Calculated properties

Within hybrid DFT (HSE06), the CuMn4S8 (001) surface (F-43m, cubic) (thickness t = 4.6 Å) (remark: not the ground state) is found to have an electron work function of 5.88 eV. In substituting for Ti in Ti2SnO6 (P-31m) (1 in 6) was studied in PBE0 (remark: doubtful: the moment doesn't fit the electron count, so bands are partly filled on this k-mesh), where its computed max. energy gap near E_F equals 3.512 eV, its computed gap between the highest occupied and lowest unoccupied levels equals 0.000 eV, its total spin magnetic moment of the cell equals 0.750 Bohr magnetons and its largest single-site spin moment (m_max) equals 0.082 Bohr magnetons. Within DFT (PBEsol), a neutral Sb vacancy (site 1 of 7) in In6AlSb7 (P1) (28-atom cell) is found to have a computed gap between the highest occupied and lowest unoccupied levels of 0.000 eV. Within DFT (PBEsol), a neutral Mg self-interstitial in MgSc4Y5 (P4/mmm, tetragonal) (40 atoms/cell) is found to have a maximum host-atom displacement of 2.444 Å. A neutral Zn vacancy in Hg3ZnSe2Te2 (Pm) (32-atom cell, from the pure elements) was studied in DFT (r2SCAN), where its defect formation enthalpy ΔH_f equals 1.93 eV. Within DFT (r2SCAN), the LaMg2Pt (010) surface (Cmcm, orthorhombic) (thickness t = 15.5 Å) is found to have an electron work function of 2.64 eV. Within DFT (r2SCAN), Ga8B8P11TeSb4 (P1) is found to have a lattice parameter along the a axis of 7.447 Å, a unit-cell edge length b of 8.300 Å and a c of 9.651 Å. ordered Li0.5Na0.5PbBr2.5Cl0.5 (P1, triclinic) was studied in DFT (PBEsol), where its effective mass of electrons equals 1.10 m0. Within DFT-LDA, a neutral Te-on-Ti antisite in half-Heusler FeTeTi (48 atoms/cell) is found to have a computed max. energy gap near E_F of 0.477 eV and a computed gap between the highest occupied and lowest unoccupied levels of 0.477 eV. Within DFT (PBEsol), ordered LaZnSi0.5Ge0.5 (C2/m, monoclinic) is found to have an aggregate compressional wave velocity V_P of 5.025 km/s, a S-wave velocity of the polycrystalline material of 3.053 km/s and a θ_D from the mean sound velocity of 358.2 K. the La3Mg3PdPt2 (10-10) surface (P-62m, hexagonal) (thickness t = 6.6 Å) was studied in HSEsol, where its computed electronic band gap equals 0.00 eV. A neutral C vacancy (site 3 of 3) in CsNiC3N3S3 (P21/c) (44-atom cell) was studied in PBEsol+U, where its total spin magnetic moment of the cell equals 8 Bohr magnetons and its largest single-site spin moment (m_max) equals 1.607 Bohr magnetons. Within HISS, a sheet of ordered Sn0.5Ge0.5Se (P2_1/c, monoclinic) (1-layer slab) is found to have an effective mass of electrons of 0.22 m0. Within MACE-MPA-0 (machine-learned potential), Ru2W (I4_1/amd, tetragonal) is found to have an arithmetic mean of the Voigt and Reuss shear moduli of 133.5 GPa, an aggregate Young's modulus Y (VRH) of 350.9 GPa, an elastic constant C11 of 465.9 GPa, an elastic constant C12 of 240.8 GPa, an elastic constant C13 of 234.2 GPa and an elastic constant C33 of 487.2 GPa. the CuMg2Sc (100) surface (I4/mmm, tetragonal) (thickness t = 4.5 Å) was studied in DFT (PBEsol), where its density of states N(E) averaged over approximately E_F ± 0.2 eV equals 0.830 states/eV per atom. Within hybrid DFT (HSE06), B2GaLuNO5 (P1, triclinic) (dopants close together) is found to have a lattice parameter along the a axis of 4.756 Å, a unit-cell edge length b of 4.776 Å, a c of 10.70 Å and a minimum N–N separation of 2.426 Å.